TaSc4S2 in Cmcm | DFT-PBEsol | S-wave velocity of the polycrystalline material 2.771 km/s | Debye temperature (elastic) 342.6 K
Y10Sn3As3 in P-62m | DFT-r2SCAN | lattice constant a 8.733 Å | c lattice constant 6.385 Å
(11-20) Cu2Hf surface in P6/mmm, 6.3 Å thick | vdW-DF3-opt2 | vacuum work function 4.5 eV
Sn2ZnCdSb4 in Ama2 | MACE-MPA-0 (machine-learned potential) | average volume per atom 34 A^3/atom
SnGe3S4Se2Te2 in Cm | r2SCAN+D3(BJ) | density 4.920 g cm⁻³ | ⟨dNN⟩ 2.406 Å | lattice constant a 12.41 Å | b 6.874 Å | c lattice constant 9.179 Å | lattice parameter β (conventional cell) 130.8 degrees
In6CuCo2Ni6 in R-3 | PET-OMat-S (machine-learned potential) | B0 107 GPa
Zn6Hf2Y in P6/mmm | DFT-PBEsol (remark: doubtful: the average over energy may be far from the value at the Fermi level itself, and can even change the other way) | mean density of states in a window of roughly ±0.4 eV centred on EF 0.633 states/eV per atom
Ga2In2Se3S in Fmm2 | DFT-PBEsol | average volume per atom 24 A^3/atom